Simulation summary

WNbS2Se2 [P3m1], P substituting for S (next to 3 W), 1 in 8; r²SCAN+D3(BJ)+SOC; density of states N(E) averaged over approximately E_F ± 0.4 eV: 0.461 states/eV per atom
Ru3Ta [Pm-3m, cubic], neutral Ru vacancy (V_Ru), 32-atom simulation cell; DFT (PBE); average nearest-neighbor outward relaxation at the defect site: -0.018 Å; max. displacement of host atoms: 0.032 Å